Calculated properties

We ran r2SCAN meta-GGA on CaLa2Cu9 (space group R-3m) and found that its avg. Bader vol. (Ca) is 13.3 Å³, its avg. Bader vol. (La) is 21.4 Å³ and its avg. Bader vol. (Cu) is 15.7 Å³.